Simulation summary

| compound | symmetry | measured | method | shear modulus μ [GPa] | elastic modulus [GPa] |
|---|---|---|---|---|---|
| Hf₂ZrN₂ | R3̄m | - | DFT (r2SCAN) | 143.2 | 352 |
| TlYTe₂ | R3̄m | - | DFT (r2SCAN) | 21 | 51 |
| TiNbS₂ | P6̄m2 | - | DFT (r2SCAN) | 112 | 275 |
| Na5AuSb2 | Pmma | - | r2SCAN+rVV10 | 16 | 40 |
| Heusler LuPd₂Pb | Fm3̄m | - | DFT (r2SCAN) | 28 | 78 |
| LaTa₂Si₂C | P4/mmm | - | DFT (r2SCAN) | 102 | 253 |
| B19 MoIr | Pmma | - | DFT (PBE) | 175 | 443 |
| CrB-type ZrNi | - | - | DFT (PBE) | 37 | 101 |
| Cs₂PoF₆ | Fm3̄m | - | r2SCAN+rVV10 | 5 | 15 |
| BaTa₂Se₄ | Pmm2 | - | r2SCAN+rVV10 | 34.6 | 89.4 |
| Rb₂Sn(BO₃)₂ | R3̄m | - | DFT (r2SCAN) | 37 | 95 |
| K₂LiMnF₆ | I4/mmm | - | r2SCAN+U | 29.5 | 75 |
| Eu₃SiO | Pm3̄m | - | DFT (r2SCAN) | 41.7 | 102 |
| ZrRhAs | Pnma | - | DFT (r2SCAN) | 88 | 229 |
| CsOsF₆ | R3̄ | - | DFT (r2SCAN) | 7 | 17 |
| Pb₂Mg₅Se₇ | C2/m | - | r2SCAN+rVV10 | 36 | 91 |
| ZrNi₂Si₃ | I4/mmm | - | DFT (r2SCAN) | 104 | 260 |
| antifluorite Be₂B | - | shear modulus = 130 GPa (ceramic, contains BeO and BeB2 impurities, some porosity) | DFT (r2SCAN) | 120 | 283 |
| AgTlPo | Pnma | - | r2SCAN+rVV10 | 10 | 27 |
| RbU2Se6 | Immm | - | DFT (r2SCAN) | 22 | 56 |
| OsSbP | P2₁/c | - | DFT (r2SCAN) | 121 | 292 |
| K₅Au₄O₈F | Pmmm | - | DFT (r2SCAN) | 24 | 63 |
| NaSiH₃ | R3m | - | DFT (r2SCAN) | 3 | 7 |
| VN | I4₁md | VN (NaCl type, Fm-3m): shear modulus = 142 GPa; VN (cubic, Fm-3m): Young's modulus = 380 GPa (298 K) | DFT (r2SCAN) | 290.3 | 685 |
| In₂Te₂Se | Imm2 | - | r2SCAN+rVV10 | 14 | 36 |
| TiNbOs₂ | Fm3̄m | - | DFT (PBE) | 99.3 | 264 |
| α-WO₃ | P4/nmm | - | DFT (r2SCAN) | 98 | 245 |
| Gd2ZnSi3 | P63/mmc | - | DFT (r2SCAN) | 62 | 151 |
| NaEuW₂O₆ | Imm2 | - | DFT (r2SCAN) | 85 | 219 |
| alpha-cristobalite BeF₂ | P4₁2₁2 | - | DFT (r2SCAN) | 23.4 | 38 |
| LuRu₂Si₂ | I4/mmm | - | DFT (PBE) | 76.2 | 197 |
| Ho₃W₂B₁₀ | P2/m | - | DFT (PBE) | 177 | 414 |